Calculated properties

Task: estimate the RPBE ΔSCF on r2SCAN+rVV10 geometries result for a surface O atom (bonded to 3 Ti, and to Hf of the adsorbate; 0.1 Å above the adsorbate-free surface's top heavy atom) beside intact adsorbed HfCl4 on TiN(111), with a full layer of O in the places of the next N, and H on one O in three (coverage 1.08 per nm²) (remark: its lab check passed, but had no case like this; an idealized termination).
Answer: oxygen 1s electron binding energy below the Fermi level after calibration against a single experimental peak 531.25 eV

Task: estimate the PBEsol on r2SCAN geometries result for vacancy-mediated gold diffusion in hexagonal tantalum disilicide (TaSi2) [P6_222, hexagonal] (substitutional on the Ta site, paired with V_Ta) (remark: the same calculation in r2SCAN missed its lab check; an upper bound).
Answer: extrinsic diffusion activation energy (fixed vacancy concentration) 5.21 eV

Task: estimate the ωB97M-V//ωB97X-D3(BJ) result for the gas-phase dissociation AlCl(NEt2)⁻ → Al(NEt2) + Cl⁻ (remark: not checked against measurements).
Answer: E_diss at 0 K 1.49 eV

Q: What does PBE0-D3(BJ)//ωB97X-D3(BJ) give for the reactant complex of the gas-phase abstraction Ru(CH2CHCHCH2)(PhEt) + Cl → Ru(cyclo[C(CH2CH2)CHCHCHCHCH])(CH2CHCHCH2) + HCl (doublet; PhEt: ethylbenzene) (remark: not checked against measurements)?
A: The enthalpy minus the summed enthalpies of the isolated reactants, all at 298 K is -171.2 kJ mol⁻¹.

Q: What does rev-vdW-DF2 give for the reaction W(Cp)* + O* → W* + cyclo[CH(O)CHCHCHCH]* on W(110) (remark: the saddle is only one stage's, and another may be higher; the barrier may be too low, as DFT didn't follow the whole path; DFT didn't follow the whole path)?
A: The stretched W-C bond length in the TS geometry (bond breaking) is 3.37 Å, the C-O separation at the saddle point for the nascent bond is 1.49 Å, the ν‡ (magnitude of the imaginary frequency, fixed slab) is 117 cm⁻¹, the Bader charge on the adsorbate in the transition state (net) is -1.85 e and the ZPE correction to Ea,fwd is -0.07 eV.

Task: estimate the B2GP-PLYP-D3(BJ)//ωB97X-D3(BJ) result for the gas-phase dissociative electron attachment e⁻ + MoCpH(CO)2 → MoCp(CO)2 + H⁻ (remark: not checked against measurements; a ground state's spin is unsure).
Answer: thermodynamic energy threshold E_thr at 0 K 2.15 eV

Task: estimate the HSE06 result for F-for-O substitution in a monoclinic HfO2(010) stack with TiN(001) electrodes on both sides (in m-HfO2, 9.9 Å from the outermost atomic plane of the electrode at interface 1, coordinated by 3 Hf, 9.4×10¹³ cm⁻²) (remark: one site in one model; not checked against measurements).
Answer: defect formation energy, EF set by the metal electrode, μ from the total energies of the F2 and O2 molecules 1.09 eV

Task: estimate the optB88-vdW//rev-vdW-DF2 result for Mo((CH3)3CN)2(N(CH3)2)2 adsorbed on Mo(110) precovered with 4.6 H per nm² (slab cell with a surface area of 1.75 nm²) (remark: the same calculation in rev-vdW-DF2 missed its lab check on clean surfaces).
Answer: adsorption energy E_ads (negative = bound) -4.62 eV and adsorption energy relative to that on the clean surface (positive = destabilized) 0.07 eV

Q: What does rev-vdW-DF2 give for CH3NCH2/Cu(111) (remark: this method missed its lab check)?
A: The adsorption energy E_ads (negative = bound) is -0.78 eV and the energy of formation from CH4(g), NH3(g) and H2(g) is 2.33 eV.

Task: estimate the transition-state theory on r2SCAN+rVV10 result for the reaction OH* + pyrrole → NC4H4* + H2O on a-Al2O3 (7.2 OH/nm²) (1.11 nm² surface unit cell, gas-phase pressure of 10 Pa) (remark: this method missed its lab check on sticking probabilities; includes a surface proton's move; one patch of a glass that a learned potential made; other bonds change too; the slab has a lower form).
Answer: Arrhenius activation energy for reaction from the adsorbed state (250 °C) 0.90 eV, log10 of the attempt frequency for reaction from the adsorbed state in s⁻¹ at 250 °C 11.5 and decadic logarithm of the rate coefficient in s⁻¹ for reaction out of the adsorbed state at 250 °C 2.8

Task: estimate the RPBE//rev-vdW-DF2 result for Al(CH3CH(CH2)CH3)3Br → Al(CH3CH(CH2)CH3)3 + Br (all species adsorbed, Al3Ta(110), Al termination) (remark: this method puts whole depositions too far uphill).
Answer: ΔE of reaction with adsorbates at infinite separation 0.27 eV

Q: What does RPBE on rescaled r2SCAN geometries give for a free-standing wire, 0.98 nm across and running along [111], of cubic tantalum metal (Ta) [Im-3m, cubic] (12 atoms per unit cell, T = 300 K, transport along the wire axis) (remark: not checked against measurements; functionals differ widely on its moments)?
A: The ballistic conductance at E − EF = -0.2 eV is 9.24 G₀, the ballistic conductance at E − EF = -0.1 eV is 11.3 G₀, the ballistic conductance at E − EF = +0.1 eV is 10.1 G₀ and the ballistic conductance at E − EF = +0.2 eV is 9.58 G₀.

Task: estimate the ωB97M-V without VV10//ωB97X-D3(BJ) result for gaseous LuMe2 (name: dimethyllutetium) (remark: not checked against measurements).
Answer: static electronic polarizability (αxx + αyy + αzz)/3 17.5 Å^3

Task: estimate the r2SCAN-D4//ωB97X-D3(BJ) result for the gas-phase ion-pair formation e⁻ + PtI → Pt⁺ + I⁻ + e⁻ (remark: not checked against measurements).
Answer: thermodynamic energy threshold E_thr at 0 K 8.78 eV

Q: What does rev-vdW-DF2 give for *Al(CH3)Cl → *AlCl + *CH3 on the Al-terminated (100) facet of RuAl (remark: this method puts whole depositions too far uphill)?
A: The ΔE of reaction with adsorbates at infinite separation is 0.35 eV.

Task: estimate the r2SCAN on r2SCAN+rVV10 geometries result for a surface O atom (bonded to 3 Hf, and to Hf of the adsorbate; 2.1 Å below the adsorbate-free surface's top heavy atom) beside the adsorbed product of the step O-H* + (O)2Hf(NMe2)2* → (O)3Hf(NMe2)* + HNMe2 (earlier: Hf(NMe2)4 binds at O-H and loses NMe2 as HNMe2, then the grafted group loses NMe2 as HNMe2 to another O-H) on monoclinic HfO2(-111) hydroxylated to 2.3 bridged and 2.3 terminal OH groups/nm² (surface coverage 0.76 nm⁻²) (remark: the product may have lower forms).
Answer: atoms-in-molecules (AIM) charge on O in the ground state -1.33 e and q_Bader(O) with the core hole (hole charge included) -0.81 e